Formula  Case  Method  Remark  E_onset (O K-edge, σ = 0.25 Mb) [eV]  Center of mass of the O K-edge XAS spectrum between 528 and 548 eV [eV]  Location of the 1st of 4 maxima in the O K-edge absorption cross-section [eV]  O K-edge XAS peak position (peak 2 of 4) [eV]  O K-edge XANES peak position (peak 3 of 4) [eV]  O K-edge XANES peak energy (peak 4 of 4) [eV]
InGaZnO4 with an amorphous structure  O atom (neighbours Ga at 1.87 Å (which has 4 O), Zn at 1.89 Å (4 O), Zn at 1.96 Å (4 O); 2.54 Å from the defect) at an O vacancy (charge 0; the missing O was bonded to 1 In and 3 Zn; nearest metals In at 1.6 Å, Zn at 1.8 Å, Zn at 2.2 Å, Zn at 2.6 Å and In at 3.2 Å), 1 eV broadening, energy scale calibrated to ZnO's measured peak  LAK with a full core hole on r²SCAN geometries  such values missed their lab check; a learned potential made the glass  532.00  538.76  533.5  538.4  542.8  545.4